Calculated properties

Cd₄BeS₅ in I-4m2 | DFT (PBEsol) | c13: 59.18 GPa | c33: 93.32 GPa | c44: 28.44 GPa | polycrystalline Poisson's ratio ν (Hill average): 0.354 | isotropic aggregate VP: 4.538 km/s | polycrystalline transverse sound velocity: 2.155 km/s
RuRh₃ in I4/mmm | DFT (PBEsol) | c13: 213.5 GPa | c33: 500.4 GPa | c44: 233.1 GPa | direction-averaged Drude plasma frequency: 8.711 eV | basal-plane Drude plasma energy ħω_p: 8.930 eV | Drude plasma energy ħω_p along the c axis: 8.256 eV
CrMoSi₄C₆ in P3m1 | DFT (PBEsol) | c13: 101.5 GPa | c33: 448.6 GPa | c44: 86.06 GPa | maximum site-projected spin moment: 1.674 μB | polycrystalline Poisson's ratio ν (Hill average): 0.266 | isotropic aggregate VP: 9.394 km/s
Rb₂Mg₂PAs in P4mm | DFT (PBEsol) | c13: 15.09 GPa | c33: 34.74 GPa | c44: 12.97 GPa | polycrystalline Poisson's ratio ν (Hill average): 0.220 | isotropic aggregate VP: 3.932 km/s | polycrystalline transverse sound velocity: 2.357 km/s
RbK3O2 in P-4m2 | DFT (PBEsol) | c13: 11.85 GPa | c33: 66.07 GPa | c44: 6.22 GPa | polycrystalline Poisson's ratio ν (Hill average): 0.323 | isotropic aggregate VP: 3.970 km/s | polycrystalline transverse sound velocity: 2.030 km/s
K₂CsOBr in P4/mmm | r2SCAN meta-GGA | c13: 6.34 GPa | c33: 40.37 GPa | c44: 6.81 GPa | polycrystalline Poisson's ratio ν (Hill average): 0.260 | isotropic aggregate VP: 3.343 km/s | polycrystalline transverse sound velocity: 1.905 km/s
Ti₂GaN in R3m | DFT (PBEsol) | c13: 99.39 GPa | c33: 309.3 GPa | c44: 119.3 GPa | polycrystalline Poisson's ratio ν (Hill average): 0.220 | isotropic aggregate VP: 7.440 km/s | polycrystalline transverse sound velocity: 4.458 km/s
Be2HgZnSe4 in P3m1 | DFT (PBEsol) | c13: 40.29 GPa | c33: 152.8 GPa | c44: 22.38 GPa | polycrystalline Poisson's ratio ν (Hill average): 0.309 | isotropic aggregate VP: 4.140 km/s | polycrystalline transverse sound velocity: 2.175 km/s
LuAuO₂ in P6₃/mmc | DFT (PBEsol) | c13: 109.8 GPa | c33: 324.1 GPa | c44: 9.98 GPa | polycrystalline Poisson's ratio ν (Hill average): 0.391
Ag₂ZnI₄ in I-4 | GFN1-xTB (tight binding) | c13: 8.64 GPa | c33: 16.91 GPa | c44: 8.19 GPa | polycrystalline Poisson's ratio ν (Hill average): 0.264 | isotropic aggregate VP: 2.081 km/s | polycrystalline transverse sound velocity: 1.179 km/s
Ir₂CuZn in P4mm | DFT (PBEsol) | c13: 180.0 GPa | c33: 227.9 GPa | c44: 119.1 GPa | direction-averaged Drude plasma frequency: 5.098 eV | basal-plane Drude plasma energy ħω_p: 5.338 eV | Drude plasma energy ħω_p along the c axis: 4.580 eV
Sr₂PtAl in R3m | HSE06 hybrid DFT | c13: 12.31 GPa | c33: 28.09 GPa | c44: 4.17 GPa | polycrystalline Poisson's ratio ν (Hill average): 0.387 | isotropic aggregate VP: 2.621 km/s | polycrystalline transverse sound velocity: 1.127 km/s
LuHBr₂ in P6₃/mmc | r2SCAN+D3(BJ) | c13: 6.58 GPa | c33: 31.60 GPa | c44: 6.67 GPa | polycrystalline Poisson's ratio ν (Hill average): 0.246
LiZn2GaS4 in I-42m | DFT (PBEsol) | c13: 52.65 GPa | c33: 86.52 GPa | c44: 40.02 GPa | polycrystalline Poisson's ratio ν (Hill average): 0.306 | isotropic aggregate VP: 5.271 km/s | polycrystalline transverse sound velocity: 2.788 km/s
TiCoPtGa in I-4m2 | DFT (PBEsol) | c13: 166.8 GPa | c33: 322.1 GPa | c44: 83.29 GPa | polycrystalline Poisson's ratio ν (Hill average): 0.343
ZnAl₂SnN₄ in I-42m | DFT (PBEsol) | c13: 140.9 GPa | c33: 244.6 GPa | c44: 128.2 GPa | polycrystalline Poisson's ratio ν (Hill average): 0.283 | isotropic aggregate VP: 7.526 km/s | polycrystalline transverse sound velocity: 4.141 km/s
Cd₂Zn₂S₃Se in R3m | DFT (PBEsol) | c13: 44.27 GPa | c33: 116.2 GPa | c44: 19.28 GPa | polycrystalline Poisson's ratio ν (Hill average): 0.344 | isotropic aggregate VP: 4.433 km/s | polycrystalline transverse sound velocity: 2.162 km/s
KBaBiI6 in P312 | WC | c13: 5.98 GPa | c33: 9.39 GPa | c44: 2.53 GPa | polycrystalline Poisson's ratio ν (Hill average): 0.376 | isotropic aggregate VP: 1.694 km/s | polycrystalline transverse sound velocity: 0.755 km/s
TiTaCuC in R3m | DFT (PBEsol) | c13: 114.0 GPa | c33: 243.1 GPa | c44: 17.54 GPa | direction-averaged Drude plasma frequency: 2.418 eV | basal-plane Drude plasma energy ħω_p: 2.609 eV | Drude plasma energy ħω_p along the c axis: 1.980 eV
PbB2SiO6 in R-3 | HSE06 hybrid DFT | c13: 93.21 GPa | c33: 147.2 GPa | c44: 41.99 GPa | polycrystalline Poisson's ratio ν (Hill average): 0.295 | isotropic aggregate VP: 6.466 km/s | polycrystalline transverse sound velocity: 3.487 km/s
RuAg₃ in P-6m2 | DFT (PBEsol) | c13: 93.30 GPa | c33: 241.8 GPa | c44: 34.96 GPa | polycrystalline Poisson's ratio ν (Hill average): 0.351 | isotropic aggregate VP: 4.476 km/s | polycrystalline transverse sound velocity: 2.142 km/s
K₂Ta₂SeS₃ in P3m1 | DFT (PBEsol) | c13: 36.09 GPa | c33: 157.7 GPa | c44: 44.87 GPa | polycrystalline Poisson's ratio ν (Hill average): 0.233 | isotropic aggregate VP: 4.756 km/s | polycrystalline transverse sound velocity: 2.807 km/s
TiCu₂Sb in P4/mmm | DFT (PBEsol) | c13: 89.90 GPa | c33: 196.7 GPa | c44: 67.82 GPa | direction-averaged Drude plasma frequency: 4.298 eV | basal-plane Drude plasma energy ħω_p: 4.614 eV | Drude plasma energy ħω_p along the c axis: 3.582 eV
BeZn₄S₃Se₂ in R3m | DFT (PBEsol) | c13: 43.91 GPa | c33: 149.5 GPa | c44: 29.09 GPa | polycrystalline Poisson's ratio ν (Hill average): 0.304 | isotropic aggregate VP: 5.161 km/s | polycrystalline transverse sound velocity: 2.741 km/s